First-principles data

Calculations on Si at the Σ9 symmetric tilt grain boundary with [1-10] tilt axis and (221) habit plane in fcc Rh (solute coverage of one atom per 0.87 nm²) with r2SCAN (remark: this method missed its lab check) yield a solute segregation energy to the lowest-energy site from a substitutional site in bulk Rh (negative if bound) of -0.55 eV.